Computed values

formula; space group; method; result
CoNi6Ta; P4/mmm; r²SCAN; "field gradient Vzz (Ta) -6.46 ×10²¹ V/m²; field gradient's asymmetry (Ta) 0.11; quadrupole coupling size (Ta) 495 MHz; highest NQR line (Ta) 106 MHz; field gradient Vzz (Co) -3.98 ×10²¹ V/m²; field gradient's asymmetry (Co) 0.24"
CPdV3; C2/m; r²SCAN; "field gradient Vzz (Pd) 1.28 ×10²¹ V/m²; field gradient's asymmetry (Pd) 0.73; quadrupole coupling size (Pd) 20.5 MHz; highest NQR line (Pd) 5.67 MHz; field gradient Vzz (C) 0.38 ×10²¹ V/m²; field gradient's asymmetry (C) 0.64"
CaGaRh3Sn; P-6m2; r²SCAN; "field gradient Vzz (Ga) -9.65 ×10²¹ V/m²; field gradient's asymmetry (Ga) 0.00; quadrupole coupling size (Ga) 39.9 MHz; highest NQR line (Ga) 19.9 MHz; field gradient Vzz (Sn) -14.7 ×10²¹ V/m²; field gradient's asymmetry (Sn) 0.00"
K3LaTe2O9; P63/mmc; r²SCAN; "field gradient Vzz (La) -2.73 ×10²¹ V/m²; field gradient's asymmetry (La) 0.00; quadrupole coupling size (La) 13.6 MHz; highest NQR line (La) 2.91 MHz; field gradient Vzz (Te) 3.61 ×10²¹ V/m²; field gradient's asymmetry (Te) 0.00"
Sc2(SeO3)3 (scandium(III) selenite); P63/m; r²SCAN; "field gradient Vzz (Sc) 0.069 ×10²¹ V/m²; field gradient's asymmetry (Sc) 0.00; quadrupole coupling size (Sc) 0.368 MHz; highest NQR line (Sc) 0.079 MHz; field gradient Vzz (Se) -36.7 ×10²¹ V/m²; field gradient's asymmetry (Se) 0.01"
CoPdTiZr; P4mm; r²SCAN; "field gradient Vzz (Pd) -8.14 ×10²¹ V/m²; field gradient's asymmetry (Pd) 0.00; quadrupole coupling size (Pd) 130 MHz; highest NQR line (Pd) 39.0 MHz"
ThSi2-type yttrium disilicide; -; r²SCAN; "field gradient Vzz (Y) 2.55 ×10²¹ V/m²; field gradient's asymmetry (Y) 0.00; field gradient Vzz (Si) -2.28 ×10²¹ V/m²; field gradient's asymmetry (Si) 0.29"
AgBr6Co2; C2/c; r²SCAN+U+rVV10; "field gradient Vzz (Ag) -5.09 ×10²¹ V/m²; field gradient's asymmetry (Ag) 0.03; field gradient Vzz (Co) -1.50 ×10²¹ V/m²; field gradient's asymmetry (Co) 0.85; quadrupole coupling size (Co) 15.2 MHz; highest NQR line (Co) 3.01 MHz"
InLaOSr2; P4/mmm; r²SCAN+rVV10; "field gradient Vzz (Sr) -4.10 ×10²¹ V/m²; field gradient's asymmetry (Sr) 0.45; quadrupole coupling size (Sr) 30.2 MHz; highest NQR line (Sr) 4.96 MHz; field gradient Vzz (La) -7.03 ×10²¹ V/m²; field gradient's asymmetry (La) 0.00"
Cr3Mn; Immm; r²SCAN; "field gradient Vzz (Mn) 0.92 ×10²¹ V/m²; field gradient's asymmetry (Mn) 0.30; quadrupole coupling size (Mn) 7.32 MHz; highest NQR line (Mn) 2.16 MHz"
AsHf9W4; P63/mmc; r²SCAN; "field gradient Vzz (As) -6.98 ×10²¹ V/m²; field gradient's asymmetry (As) 0.00; quadrupole coupling size (As) 52.5 MHz; highest NQR line (As) 26.2 MHz"
Bi2NiPd; P-3m1; r²SCAN; "field gradient Vzz (Ni) -2.77 ×10²¹ V/m²; field gradient's asymmetry (Ni) 0.00; quadrupole coupling size (Ni) 10.9 MHz; highest NQR line (Ni) 5.43 MHz; field gradient Vzz (Pd) -5.67 ×10²¹ V/m²; field gradient's asymmetry (Pd) 0.00"
GaLa2Si2; C2/m; r²SCAN; "field gradient Vzz (Ga) -3.68 ×10²¹ V/m²; field gradient's asymmetry (Ga) 0.67; quadrupole coupling size (Ga) 15.2 MHz; highest NQR line (Ga) 8.15 MHz"
MgV2O4; C2/c; r²SCAN+U; "field gradient Vzz (Mg) 0.37 ×10²¹ V/m²; field gradient's asymmetry (Mg) 0.92; quadrupole coupling size (Mg) 1.78 MHz; highest NQR line (Mg) 0.477 MHz"
Gd4N2SeS2; C2/m; r²SCAN; "field gradient Vzz (S) 0.71 ×10²¹ V/m²; field gradient's asymmetry (S) 0.26; quadrupole coupling size (S) 1.19 MHz; highest NQR line (S) 0.599 MHz"
Li3FeF6 (lithium hexafluoroferrate(III)); Pna21; r²SCAN+U; "field gradient Vzz (Fe) 2.01 ×10²¹ V/m²; field gradient's asymmetry (Fe) 0.45"
Ca4CuGa3; Pmm2; r²SCAN; "field gradient Vzz (Cu) -4.66 ×10²¹ V/m²; field gradient's asymmetry (Cu) 0.80; quadrupole coupling size (Cu) 24.8 MHz; highest NQR line (Cu) 13.7 MHz"
MnPd8Sn2; Immm; r²SCAN; "field gradient Vzz (Mn) -0.48 ×10²¹ V/m²; field gradient's asymmetry (Mn) 0.90; quadrupole coupling size (Mn) 3.81 MHz; highest NQR line (Mn) 1.02 MHz; field gradient Vzz (Sn) -2.64 ×10²¹ V/m²; field gradient's asymmetry (Sn) 0.82"
Al3CrGe2Hf3; P-62m; r²SCAN; "field gradient Vzz (Hf) 10.3 ×10²¹ V/m²; field gradient's asymmetry (Hf) 0.62; quadrupole coupling size (Hf) 837 MHz; highest NQR line (Hf) 172 MHz; field gradient Vzz (Cr) 0.88 ×10²¹ V/m²; field gradient's asymmetry (Cr) 0.00"
Ag5AuSn; C2/c; r²SCAN; "field gradient Vzz (Sn) 19.2 ×10²¹ V/m²; field gradient's asymmetry (Sn) 0.27"
Cl6In5K; C2/m; r²SCAN+rVV10; "field gradient Vzz (K) 2.01 ×10²¹ V/m²; field gradient's asymmetry (K) 0.35; quadrupole coupling size (K) 2.94 MHz; highest NQR line (K) 1.50 MHz"
AsSiTa; P4/nmm; r²SCAN; "field gradient Vzz (As) 1.92 ×10²¹ V/m²; field gradient's asymmetry (As) 0.00; quadrupole coupling size (As) 14.4 MHz; highest NQR line (As) 7.21 MHz"
GaVZr; Pnma; r²SCAN; "field gradient Vzz (Zr) 2.63 ×10²¹ V/m²; field gradient's asymmetry (Zr) 0.24; quadrupole coupling size (Zr) 11.2 MHz; highest NQR line (Zr) 3.32 MHz; field gradient Vzz (V) 2.22 ×10²¹ V/m²; field gradient's asymmetry (V) 0.21"
N8Sc5Zr3; R-3m; r²SCAN; "field gradient Vzz (Zr) 0.58 ×10²¹ V/m²; field gradient's asymmetry (Zr) 0.13; quadrupole coupling size (Zr) 2.46 MHz; highest NQR line (Zr) 0.735 MHz"